Simulation summary

Crystal & Symmetry & System & Functional & Remark & Result \\
\hline
the gas-phase protolysis Ru(CH3O)F4 + CH3OH → Ru(CH3O)2F3 + HF & - & - & r²SCAN-D4//ωB97X-D3(BJ) & the same calculation in ωB97M-V missed its lab check on activation energies; the saddle lies below the separated products; spin-contaminated & activation enthalpy ΔH‡ at 298 K for the doublet pathway from isolated reactants -29.1 kJ/mol \\
amorphous 2:3:1 indium-gallium-zinc oxide & - & O atom (neighbours Ga at 1.85 Å (which has 4 O), Ga at 1.88 Å (5 O), In at 2.14 Å (5 O)), quenched configuration 2, free of defects, after an energy-lowering rearrangement, broadening width 1 eV, measured ZnO peak used as the energy calibration standard & r²SCAN with a full core hole & not checked against measurements; a learned potential made the glass & σ_peak (O K-edge absorption, 1st of 3 peaks) 0.87 Mb; cross section at the 2nd of 3 maxima in the O K-edge NEXAFS 0.92 Mb; photoabsorption cross-section σ at the 3rd of 3 O K-edge peaks 0.38 Mb \\
amorphous In-Ga-Zn oxide (In:Ga:Zn = 10:1:1) & - & H atom (neighbours Zn at 1.78 Å (which has 5 O), In at 1.92 Å (6 O); nearest O at 2.50 and 2.57 Å) at interstitial H (charge -1; as H on metal; nearest metals Zn at 1.8 Å, In at 1.9 Å, In at 2.9 Å, In at 3.3 Å and In at 3.4 Å) & HSE06 on r²SCAN geometries & such values missed their lab check, which had only other elements; a learned potential made the glass; the structure isn't a minimum in HSE06; usually not the lowest form at this charge & ²H NMR quadrupolar coupling parameter C_Q 0.040 MHz; quadrupolar asymmetry 0.56 \\
amorphous SiO2 with 4.1 OH groups/nm² & - & N atom (in a molecule with no bond to the surface; bonded to 2 H and C; accepting an H bond from O, donating an H bond to O) of intact adsorbed MeNH2, areal coverage of 0.69 per square nanometer & HSE06 ΔSCF on r²SCAN+rVV10 geometries & not checked against measurements; one small patch, and a learned potential made the glass; the surface is metastable, as it has a lower form & core-level N 1s binding-energy shift (relative to N bonded to 2 H and C in gaseous MeNH2) 0.36 eV \\
the aqueous cleavage of the Si-O bond of Si(OSiH3)F2-OSiH3 (a cluster model of SiO2) by H3PO4 & - & 1 further explicit water, etchant at 1 mol/L, associative path & r²SCAN-D4/SMD//B3LYP-D4 & this method missed its lab check & G(reactant complex) − G(separated reactants) at 25 °C 25.8 kJ/mol; free energy of the Si–O bond-forming transition state TS1 relative to the isolated reactants at 25 °C 36.3 kJ/mol; Gibbs free energy of the intermediate (adduct) relative to the separated reactants at 25 °C 27.5 kJ/mol; free energy of the second transition state (Si–O bond breaking and hydrogen transfer) with respect to the isolated reactants at 25 °C 46.0 kJ/mol; G_rel of the product complex (25 °C, reference: infinitely separated reactants) 32.8 kJ/mol \\
β-silicon nitride & P6_3/m & Ti-vacancy pair (Ti_Si–v_N), N site type: 3 × Si at mean 1.73 Å, spin polarization 0 μB at q = +1 and 1 μB at q = 0 & hybrid DFT (HSE06) & - & charge-state transition level (+1/0) referenced to the VBM 1.87 eV; charge-state transition level (+1/0) under the CBM 3.90 eV \\
hafnia & Pca2_1 & Ta-H pair (Ta_Hf–H_i), charge -1, C1 symmetry, local vibrational mode: the 3rd highest of 3 & HSE06 at r²SCAN's lattice & - & harmonic wavenumber ν̃ 1025 cm⁻¹ \\
V_Ga near the interface of an Al2O3 layer on the As-terminated In0.5Ga0.5As(001) surface & - & 8.3 Å into the In0.5Ga0.5As from interface 1, the upper As-terminated (001) face of In0.5Ga0.5As against Al2O3, at a site bonded to 4 As, Fermi level at the VBM of In0.5Ga0.5As, against α-Ga & HISS & one site in one model; not converged with the cell's size; a hybrid's energy for a metal is a doubtful reference; not checked against measurements & E^f (q = -2) 5.08 eV \\
cubic Sc2O3 & Ia-3 & Zr on Sc's site, on the Sc site with 6 O neighbours at a mean 2.12 Å, net spin 1 μB at charge 0 and 0 μB at charge -1 & DFT (r2SCAN) & one charge is never the lowest (negative U) & offset ΔQ of the potential energy curve minima for charge states 0 and -1 1.89 amu^½ Å; largest atomic displacement between the 0 and -1 charge states 0.12 Å \\
wurtzite gallium(III) nitride & P6_3mc & Be-F pair (Be_Ga–F_N), charge -1, C1 but nearly Cs symmetry, local vibrational mode: the 4th highest of 4, in a phonon gap & DFT (r2SCAN) & - & fractional contribution of the defect's fluorine atom to the kinetic energy of the mode 0.65; squared amplitude of the normalized mass-weighted eigenvector on a Ga atom 1.98 Å from the defect F 0.08; fractional contribution of the defect's beryllium atom to the kinetic energy of the mode 0.03; fraction of the mode's kinetic energy on an N atom 1.75 Å from the defect's Be (larger fraction of 2 such atoms) 0.03; mode kinetic energy fraction on N at 1.75 Å from the defect Be atom (lower value of 2 such neighbors) 0.02; polar angle θ of the displacement relative to c (defect F) 61 ° \\
α-aluminum oxide & R-3c & La-La pair (La_Al–La_Al), charge +1, spin 1/2, about C1 symmetry, nucleus: Al with 6 O at 1.80 to 2.01 Å, 1.96 Å from the atom with the most spin & r²SCAN on HSE06 geometries & - & aluminum-27 nuclear quadrupole coupling eQV_zz/h 4.19 MHz; net spin within the atom's Voronoi cell -0.007 electrons \\
amorphous Ga-Zn oxide (Ga:Zn = 5:1) & - & metal atom (of those within 4 Å) whose 1s level changes most at an O vacancy (charge +2) & LAK on r²SCAN geometries & such values missed their lab check; a learned potential made the glass; some sites include a lasting rearrangement of the glass & magnitude of the ⁷¹Ga quadrupole coupling constant C_Q, averaged over 28 sites where the metal is Ga 26.6 MHz; ⁷¹Ga nuclear quadrupole coupling constant C_Q (smallest absolute value, 28 sites with Ga in that position) 10.1 MHz; upper end of the range of unsigned ⁷¹Ga quadrupole couplings C_Q at 28 such gallium sites 59.4 MHz; 1σ width of the distribution of ⁷¹Ga quadrupolar coupling magnitudes C_Q over 28 sites where that atom is gallium 12.4 MHz; mean magnitude of the ⁷¹Ga quadrupole coupling constant C_Q over the 22 sites bonded to 4 O 26.4 MHz; mean magnitude of the ⁷¹Ga quadrupole coupling constant C_Q over the 5 sites bonded to 5 O 20.9 MHz \\
gas-phase ligand-exchange reaction SiBr4 + SiH2I2 → SiBr3I + SiH2BrI & - & - & PBE0-D3(BJ)//ωB97X-D3(BJ) & not checked against measurements & ΔrH(298 K) 1.3 kJ/mol \\
the gas-phase addition WO2Cl2 + HCOOH → WO(HCOO)(OH)Cl2 & - & - & transition-state theory with Eckart tunneling on r²SCAN-D4//ωB97X-D3(BJ) & not checked against measurements; part of the path wasn't followed, so the barrier may be higher; overstated, as the saddle lies below the reactants; may be far slower at low pressure & decadic logarithm of the reaction rate constant in cm³ per molecule per second at 100 °C in the high-pressure limit -10.3; decadic logarithm of the reaction rate constant in cm³ per molecule per second at 200 °C in the high-pressure limit -11.3; decadic logarithm of the reaction rate constant in cm³ per molecule per second at 300 °C in the high-pressure limit -12.0; decadic logarithm of the reaction rate constant in cm³ per molecule per second at 400 °C in the high-pressure limit -12.4 \\
m-zirconium dioxide & - & Si-Ti pair (Si_Zr–Ti_Zr), charge -1, spin 1/2, about C1 symmetry, nucleus: Zr with 7 O at 2.06 to 2.29 Å, 3.34 Å from the atom with the most spin & r²SCAN on HSE06 geometries & hardly checked against measurements for such a metal; the isotropic part lacks core polarization; in a test radical the isotropic part was over 25% off the all-electron value & ⁹¹Zr anisotropic hyperfine coupling constant b (A∥ = a + 2b) 0.39 MHz \\
rutile TiO2 supercell (16 formula units) with 1 Be and 1 W substituting for Ti atoms & - & energetically most favorable arrangement found, stress-free (P1), referred to the ideal rutile cell with a ≤ b & r²SCAN+rVV10 & not checked against measurements; the rutile cell is partly reconstructed; the rutile cell can't hold a distortion that may lower it; the cell is polar, so this may be a frozen ferroelectric's response; undoped rutile TiO2 comes out much too soft; includes local shifts around the defects & ionic contribution to the polarization based on formal charges 15.1 μC/cm2 \\